Computed values

r2SCAN-D4/SMD//B3LYP-D4 gives acid attack by aqueous H3O⁺ on the silicon nitride model cluster SiF3-NH2 with hydrolysis of its Si–N bond (with 3 extra explicit water molecules and 1 M etchant, via an associative route) (remark: this method missed its lab check; probably too high, as the hydronium must stay beside the bond) a Gibbs free energy of the product complex relative to the separated reactants at 25 °C of -65.3 kJ/mol. PBE0-D3(BJ)/SMD//B3LYP-D4 gives aqueous-phase scission of the indium–oxygen bond in In(OH)2(H2O)-OIn(OH)2(H2O) (a molecular model for In2O3) by the HF2⁻ ion (1 M etchant, 3 more waters treated explicitly, bond from the metal to the incoming group forms first) (remark: this method missed its lab check; includes the metal's uptake of water; the metal may hold too few waters; forms with a further bridge, which can be much lower, were left out) a Gibbs free energy of the product complex relative to the separated reactants at 25 °C of -42.0 kJ/mol. ωB97M-V/C-PCM//B3LYP-D4 predicts that the aqueous cleavage of the Si-Si bond of Si(OH)3-SiH3 (a cluster model of silicon) by OH⁻ (1 further explicit water, etchant at 1 mol/L, associative path) (remark: this method missed its lab check; with so few waters the separated reactants lie too high, so the etchant seems too reactive) has a Gibbs free energy of the product complex relative to the separated reactants at 25 °C of -146.8 kJ/mol. r2SCAN-D4/SMD//B3LYP-D4 predicts that the aqueous cleavage of the Al-O bond of Al(OH)2(H2O)-OAl(OH)2(H2O) (a cluster model of Al2O3) by H2O2 (keeping its O-O bond) (3 further explicit waters, etchant at 1 mol/L, a path on which the metal first binds the new group) (remark: this method missed its lab check; includes the metal's uptake of water; the metal may hold too few waters; forms with a further bridge, which can be much lower, were left out) has a Gibbs free energy of the product complex relative to the separated reactants at 25 °C of -3.5 kJ/mol. ωB97M-V/SMD//B3LYP-D4 gives the attack of aqueous OH⁻, accompanied by N(CH3)4⁺, that breaks the Ge–Ge bond of the Ge cluster model Ge(GeH3)(OH)2-GeH3 (extra explicit H2O: 3, etchant: 1 mol/L, preassociated, mechanism: associative) (remark: this method missed its lab check) a Gibbs free energy of the product complex relative to the separated reactants at 25 °C of -8.9 kJ/mol. PBE0-D3(BJ)/SMD//B3LYP-D4 gives Si–Si bond scission in SiH3-SiH3 (Si cluster model) by aqueous OH⁻ (with 3 extra explicit water molecules and 1 M etchant, via an associative route) (remark: this method missed its lab check) a Gibbs free energy of the product complex relative to the separated reactants at 25 °C of -54.1 kJ/mol. ωB97M-V/SMD//B3LYP-D4 gives the aqueous cleavage of the Si-O bond of Si(OH)2-O in the ring Si(OH)2O(SiH2O) (a cluster model of strained SiO2) by acid hydrolysis with H3O⁺ (with 3 extra explicit water molecules and 1 M etchant, via an associative route) (remark: this method missed its lab check; probably too high, as the hydronium must stay beside the bond) a Gibbs free energy of the product complex relative to the separated reactants at 25 °C of -59.3 kJ/mol. PBE0-D3(BJ)/SMD//B3LYP-D4 predicts that the attack of HF2⁻, accompanied by NH4⁺, that cleaves the Zr–O bond of Zr(OH)3-OZr(OH)3 (a molecular model of ZrO2) in water (with 3 extra waters treated explicitly, 1 mol L⁻¹ preassembled etchant, metal first coordinates the incoming group) (remark: this method missed its lab check; includes the metal's uptake of water; the metal may hold too few waters; forms with a further bridge, which can be much lower, were left out) has a Gibbs free energy of the product complex relative to the separated reactants at 25 °C of -80.1 kJ/mol.